Calculated properties

Q: What does r2SCAN with spin–orbit coupling give for Be2B24C (space group C222, no. 21)?
A: The valence spin splitting is 0.00 meV and the conduction spin splitting is 0.00 meV.

Q: What does DFT-r2SCAN give for Y2Fe3Al (space group P6_3/mmc, no. 194)?
A: The states at the Fermi level per eV per atom of its element (Y 4d) is 0.54, the states at the Fermi level per eV per atom of its element (Fe 3d) is 0.61 and the states at the Fermi level per eV per atom of its element (Al 3p) is 0.41.

Task: estimate the r2SCAN+rVV10 shifted to the HSE06 gap result for K2VSe3 (space group P-1).
Answer: calculated onset above band gap 0.05 eV, onset of direct absorption at 10 per μm 2.82 eV, direct absorption at 589 nm 0.00 per μm and efficiency of an ideal solar cell 0.5 μm thick by direct absorption 16.3 %

Q: What does r2SCAN+rVV10 give for CsKAsP2 (space group Fmmm, no. 69)?
A: The field gradient Vzz (Cs) is 6.01 ×10²¹ V/m², the field gradient's asymmetry (Cs) is 0.66, the quadrupole coupling size (Cs) is 0.498 MHz, the highest NQR line (Cs) is 0.102 MHz, the field gradient Vzz (K) is 1.51 ×10²¹ V/m² and the field gradient's asymmetry (K) is 0.51.

Q: What does DFT-r2SCAN give for Mn5Rh6As (space group Immm, no. 71)?
A: The states at the Fermi level per eV per atom of its element (Mn 3d) is 0.47, the states at the Fermi level per eV per atom of its element (Rh 4d) is 0.49, the states at the Fermi level per eV per atom of its element (As 4s) is 0.027 and the states at the Fermi level per eV per atom of its element (As 4p) is 0.11.

Q: What does DFT-r2SCAN give for Pa2S3 (space group Pnma)?
A: The largest spin moment within a sphere is 0.96 μB and the best other order less best altermagnet is -7.2 meV per magnetic atom.

Q: What does r2SCAN shifted to the HSE06 gap give for Mn2GeTe2F2 (space group P-4m2, no. 115)?
A: The calculated onset above band gap is 0.40 eV, the onset of direct absorption at 10 per μm is 1.57 eV, the direct absorption at 589 nm is 24 per μm and the efficiency of an ideal solar cell 0.5 μm thick by direct absorption is 8.1 %.

Task: estimate the DFT-r2SCAN result for CaNpS3 (space group Pnma).
Answer: electrons per atom (filled shells, Np 6d) 2.3, electrons per atom (filled shells, Np 5f) 3.9, band centre from the valence band top (filled shells, Np 5f) -0.85 eV, electrons per atom (filled shells, S 3p) 4.7 and band centre from the valence band top (filled shells, S 3p) -2.12 eV

Q: What does DFT-r2SCAN give for ScZn2Sn2 (space group Cmcm, no. 63)?
A: The colour CIELAB (L*) is 84, the colour CIELAB (a*) is 0.00, the colour CIELAB (b*) is -2 and the colour CIELAB (C*) is 2.

Q: What does r2SCAN with spin–orbit coupling give for KZnAs (space group P-6m2, no. 187)?
A: The r2SCAN gap with the coupling is 0.70 eV.

Q: What does DFT-r2SCAN give for LaPtP (space group P6_3/mmc, no. 194)?
A: The nearest neighbours (Pt–P) is 2.45 Å, the nearest neighbours (La–P) is 3.17 Å and the nearest neighbours (La–Pt) is 3.17 Å.

Task: estimate the DFT-r2SCAN result for KNO2 (space group P2_1/c, no. 14).
Answer: elastic constant (C46) -0.6 GPa

Task: estimate the r2SCAN+rVV10 result for C30H2F20O4Pt (space group P-1, no. 2).
Answer: cohesive energy with spin-orbit coupling 5.47 eV/atom

Task: estimate the DFT-r2SCAN result for MgPd3Sn3 (space group R-3, no. 148).
Answer: states at the Fermi level per eV per atom of its element (Pd 4d) 0.15, states at the Fermi level per eV per atom of its element (Sn 5s) 0.046 and states at the Fermi level per eV per atom of its element (Sn 5p) 0.32

Q: What does DFT-HSE06 give for BaSrBi (space group P4/nmm, no. 129)?
A: The sizes of the largest moments within atomic spheres (Sr) is 0.20 μB.

Task: estimate the DFT-r2SCAN result for LaTh3N4 (space group Cmmm, no. 65).
Answer: daylight through a 10 nm film 84 %, width of hyperbolic range 0.00 eV and mean interband ε2 from 800 to 2500 nm 7.7

Task: estimate the DFT-r2SCAN result for Sc4Au3Ga (space group R-3m, no. 166).
Answer: colour CIELAB (L*) 70, colour CIELAB (a*) 0.00, colour CIELAB (b*) -2 and colour CIELAB (C*) 2

Q: What does DFT-r2SCAN give for Sc2NiPt2Zn (space group Ibam, no. 72)?
A: The absorption of a small sphere in water (400 to 700 nm) is 15 μm²/μm³ and the absorption of a small sphere in water (700 to 1350 nm) is 4.3 μm²/μm³.

Q: What does DFT-r2SCAN give for Pt2Cu2Au (space group Cmmm, no. 65)?
A: The states at the Fermi level per eV per atom of its element (Pt 5d) is 0.89, the states at the Fermi level per eV per atom of its element (Cu 3d) is 0.23 and the states at the Fermi level per eV per atom of its element (Au 5d) is 0.060.

Q: What does DFT-r2SCAN give for Ca2Pd3Sn (space group R-3m, no. 166)?
A: The quadrupole coupling size (Pd) is 123 MHz, the highest NQR line (Pd) is 35.9 MHz, the field gradient Vzz (Sn) is -2.04 ×10²¹ V/m² and the field gradient's asymmetry (Sn) is 0.00.

Task: estimate the DFT-HSE06 result for LaCrReO6 (space group P-31c, no. 163).
Answer: sizes of the largest moments within atomic spheres (Cr) 2.42 μB and sizes of the largest moments within atomic spheres (Re) 0.43 μB

Task: estimate the DFT-r2SCAN result for Rb2TiSi6O15 (space group Cc, no. 9).
Answer: nearest neighbours (Si–O) 1.59 Å, nearest neighbours (Ti–O) 1.93 Å and nearest neighbours (Rb–O) 2.93 Å

Task: estimate the DFT-r2SCAN result for La6CoRh (space group R-3, no. 148).
Answer: magnetic moment 0.00 μB per atom

Task: estimate the r2SCAN+rVV10 result for LaAuSnS (space group R-3m, no. 166).
Answer: wavelength (dip in reflectance) 700 nm and reflectance (dip in reflectance) 37 %

Q: What does r2SCAN+rVV10 give for C5H6N2S (space group C2/c, no. 15)?
A: The bulk modulus is 14 GPa.

Q: What does r2SCAN shifted to the HSE06 gap give for Na4Sc3AsS8 (space group R-3m, no. 166)?
A: The onset of direct absorption at 1 per μm is 3.08 eV, the calculated onset above band gap is 0.43 eV, the onset of direct absorption at 10 per μm is 3.15 eV, the direct absorption at 589 nm is 0.00 per μm and the efficiency of an ideal solar cell 0.5 μm thick by direct absorption is 3.3 %.

Task: estimate the r2SCAN+rVV10 result for C4H14F5InN2 (space group Ibam, no. 72).
Answer: formation energy -0.92 eV per atom

Q: What does DFT-r2SCAN give for ordered MgSiAs1.5P0.5 (space group C2, no. 5)?
A: The elastic constant (C44) is 40.9 GPa, the elastic constant (C55) is 28.1 GPa, the elastic constant (C66) is 47.0 GPa, the elastic constant (C15) is -20.9 GPa, the elastic constant (C25) is 4.3 GPa and the elastic constant (C35) is 7.1 GPa.

Q: What does DFT-r2SCAN give for LaSeF (space group P-6m2, no. 187)?
A: The bulk over shear modulus is 2.01, the longitudinal sound speed is 4.82 km/s, the transverse sound speed is 2.64 km/s, the mean sound speed is 2.94 km/s, the Debye temperature is 315 K and the minimum lattice thermal conductivity is 0.73 W/(m K).

Task: estimate the DFT-HSE06 result for RaIn2Po4 (space group I422, no. 97).
Answer: calculated band gap 0.84 eV

Q: What does DFT-r2SCAN give for ScAgGe2 (space group P4/mmm)?
A: The field gradient Vzz (Sc) is -0.22 ×10²¹ V/m², the field gradient's asymmetry (Sc) is 0.00, the quadrupole coupling size (Sc) is 1.19 MHz, the highest NQR line (Sc) is 0.255 MHz, the field gradient Vzz (Ag) is 0.83 ×10²¹ V/m² and the field gradient's asymmetry (Ag) is 0.00.

Task: estimate the r2SCAN+rVV10 result for Rb4As2S5 (space group Cm).
Answer: mean Bader basin volume (Rb) 28.5 Å³, mean Bader basin volume (As) 26.7 Å³ and mean Bader basin volume (S) 35.8 Å³